Calculated properties

compound, case, functional, remark, result
reaction NiCp(NO)* + H* → Ni(NO)* + CpH* on Ni/Si-terminated NiSi(111) precovered with 2.6 H per nm², in-plane cell area 1.16 nm², harmonic transition-state theory on RPBE//rev-vdW-DF2, "the layer rearranges into a higher form than its reference, and a lower one may exist; a lower path, on which other bonds change too, may exist; only an estimate, as no saddle converged; may be too fast, as any rise to the separated fragments isn't counted; further bonds break past the saddle", "log10 of the site-normalized forward rate constant in s⁻¹ at unit coverages, 200 °C -9.4; log10 of the site-normalized forward rate constant in s⁻¹ at unit coverages, 300 °C -5.3; log10 of the site-normalized forward rate constant in s⁻¹ at unit coverages, 400 °C -2.5"
reaction AlH3(N(CH3)3)* → AlH3* + N(CH3)3* on Al/Rh-terminated RhAl(110) precovered with 15.8 Al per nm², in-plane cell area 1.01 nm², harmonic transition-state theory on r2SCAN+rVV10//rev-vdW-DF2, "the same calculation in rev-vdW-DF2 missed its lab check on clean surfaces' barriers; the surface itself rearranges; an adsorbed state may be short-lived; the barrier may be too high, as the path starts above the reactants' lowest state; may be too fast, as any rise to the separated fragments isn't counted", lg(k_fwd/s⁻¹) at 200 °C 4.9; lg(k_fwd/s⁻¹) at 300 °C 6.3; lg(k_fwd/s⁻¹) at 400 °C 7.4
reaction Rh(acac)(CO)2* + O* → Rh(CH3C(O)CHC(CH2)O)(CO)2* + OH* on Rh(211) precovered with 7.9 O per nm², "1.78 nm² cell, acac: acetylacetonate", harmonic transition-state theory on r2SCAN+rVV10//rev-vdW-DF2, "the same calculation in rev-vdW-DF2 missed its lab check on clean surfaces' barriers; the surface itself rearranges; the layer rearranges into a higher form than its reference, and a lower one may exist; the barrier may be too high, as the path starts above the reactants' lowest state; the slab's lower magnetic state isn't used; may be too fast, as any rise to the separated fragments isn't counted", "log10 of the site-normalized forward rate constant in s⁻¹ at unit coverages, 200 °C 2.7; log10 of the site-normalized forward rate constant in s⁻¹ at unit coverages, 300 °C 4.3; log10 of the site-normalized forward rate constant in s⁻¹ at unit coverages, 400 °C 5.4"
"bond-breaking step MoF5* → MoF4* + F* on fluorine-precovered molybdenum (110), 10.7 F nm⁻²", in-plane cell area 1.12 nm², harmonic transition-state theory on r2SCAN+rVV10//rev-vdW-DF2, "the same calculation in rev-vdW-DF2 missed its lab check on clean surfaces' barriers; the layer rearranges into a higher form than its reference, and a lower one may exist; an adsorbed state may be short-lived; it may split as it lands; the layer has a lower arrangement that the search missed; may be too fast, as any rise to the separated fragments isn't counted", lg(k_fwd/s⁻¹) at 200 °C 10.1; lg(k_fwd/s⁻¹) at 300 °C 10.5; lg(k_fwd/s⁻¹) at 400 °C 10.8
reaction Sc(N(CH3)2)3* → Sc(N(CH3)2)2* + N(CH3)2* on Al/Sc-terminated Al3Sc(111) precovered with 5.4 C2H5 per nm², in-plane cell area 2.03 nm², harmonic transition-state theory on r2SCAN+rVV10//rev-vdW-DF2, "the same calculation in rev-vdW-DF2 missed its lab check on clean surfaces' barriers; the layer rearranges into a higher form than its reference, and a lower one may exist; may be too fast, as any rise to the separated fragments isn't counted", lg(k_fwd/s⁻¹) at 200 °C -11.2; lg(k_fwd/s⁻¹) at 300 °C -7.5; lg(k_fwd/s⁻¹) at 400 °C -4.9; log10 of the unblocked reaction probability per gas-surface encounter at 300 °C (no blocking by the layer) -16.5
reaction Cu(dmap)2* → Cu(CH3N(CH3)CH2CH(CH2)O)(dmap)* + H* on Al-terminated θ-CuAl2(001) precovered with 16.4 H per nm², "1.83 nm² cell, dmap: 1-dimethylamino-2-propoxide", harmonic transition-state theory on r2SCAN+rVV10//rev-vdW-DF2, "the same calculation in rev-vdW-DF2 missed its lab check on clean surfaces' barriers; the surface itself rearranges; a bond is so stretched that an adsorbate may be little more than its pieces; the layer rearranges into a higher form than its reference, and a lower one may exist; an adsorbed state may be short-lived; it may split as it lands; the barrier may be far too high, as the path may not begin at the reactant's lowest pose; may include a further rebuilding of the surface; may be too fast, as any rise to the separated fragments isn't counted", lg(k_fwd/s⁻¹) at 200 °C -24.5; lg(k_fwd/s⁻¹) at 300 °C -17.8; lg(k_fwd/s⁻¹) at 400 °C -13.1
the reaction HfCpCl3* → HfCl3* + (Cp)* on Hf/N-terminated HfN(100), -, harmonic transition-state theory on optB88-vdW//rev-vdW-DF2, the same calculation in rev-vdW-DF2 missed its lab check on barriers; DFT didn't follow the whole path, "lg(k_fwd/s⁻¹) at 200 °C 5.9; lg(k_fwd/s⁻¹) at 300 °C 7.2; lg(k_fwd/s⁻¹) at 400 °C 8.1; log10(k_rev/s⁻¹) at 300 °C, per site at unit coverages 8.9; log10 of the reaction probability per incident gas molecule at 300 °C 0.0"
dissociation of adsorbed Al(CH2CHCH2)(C2H5) into adsorbed Al(C2H5) and CH2CHCH2 on the Al-terminated Ni2Al3(10-11) surface, -, harmonic transition-state theory on RPBE//rev-vdW-DF2, the saddle has no imaginary mode on a rigid slab, "lg(k_fwd/s⁻¹) at 200 °C 12.6; lg(k_fwd/s⁻¹) at 300 °C 12.6; lg(k_fwd/s⁻¹) at 400 °C 12.6; log10(k_rev/s⁻¹) at 300 °C, per site at unit coverages 6.2"